Simulation summary

rhombohedral Cd4 Hg1 S1 Te4 (R3m) / DFT-r2SCAN / harmonic average of the effective mass of holes over crystal directions 0.140 m₀
tetragonal Au1 La2 Li1 O2 Te2 (P-4m2) / r2SCAN+D4 / harmonic average of the effective mass of holes over crystal directions 0.430 m₀
orthorhombic Ba1 Cd1 O4 Sn1 (Pmc2_1) / AM05 / harmonic average of the effective mass of holes over crystal directions 2.636 m₀
rhombohedral Ag3 Na3 Sb2 (R-3m) / r2SCAN+SOC / harmonic average of the effective mass of holes over crystal directions 0.239 m₀